First-principles data

## GaInAg₂O₄ (P2/m)
RPBE results
average volume per atom: 14 Å^3/atom